DFT results

compound, symmetry, system, theory, result
ordered Sc0.5Al0.5N, P4/mmm, at a pressure of 3 GPa, DFT-HSE06, calculated E_g^dir 1.794 eV
BaAsH, P21/m, -, QSGW, calculated E_g^dir 1.938 eV
ScGeTe3, P-31m, -, HSE06+D3(BJ), calculated E_g^dir 1.220 eV
KGeP, R3m, -, DFT-PBEsol, calculated E_g^dir 1.116 eV
K2LiSb (potassium lithium antimonide), F-43m, -, DFT-HSE06, calculated E_g^dir 1.652 eV
Sc2AlN3 (scandium aluminum nitride), P-3m1, "(0001) plane strained biaxially by -1.5%, remaining dimensions unchanged", HSEsol, calculated E_g^dir 2.905 eV; energy relative to the unstrained structure 9.465 meV per atom; average of the two in-plane principal stresses (tension taken as positive) -9.970 GPa
Ti3Si4C7, R3m, ε_biax = +1% in the (10-10) plane, DFT-HSE06, calculated E_g^dir 1.966 eV; energy relative to the unstrained structure 3.117 meV per atom; average of the two in-plane principal stresses (tension taken as positive) 4.334 GPa
wurtzite-derived Mg2PN3, -, -, DFT-r2SCAN, calculated E_g^dir 5.052 eV
InSiS3, P-31m, ε_biax = -0.5% in the (0001) plane, r²SCAN+D3(BJ), calculated E_g^dir 2.431 eV
Cd2SSe, P-4m2, -, evGW@r²SCAN, calculated E_g^dir 1.929 eV
YCuOTe, P4/nmm, at 5 GPa, GLLB-SC, calculated E_g^dir 3.251 eV
ordered In0.5Ga0.5P0.75As0.25, Cmm2, -, M06-SX, calculated E_g^dir 1.571 eV
Li6PO5F, F-43m, -, BLYP, calculated E_g^dir 5.607 eV
SnZrSi2O7, C2, -, B3LYP, calculated E_g^dir 4.697 eV
CaBi2ZrO6 (calcium bismuth zirconium oxide), R3, at a pressure of 1.5 GPa, r²SCAN0, calculated E_g^dir 5.414 eV
CsRb2TaSe4 (cesium rubidium tantalum selenide), I-42m, -, r²SCANh, calculated E_g^dir 3.003 eV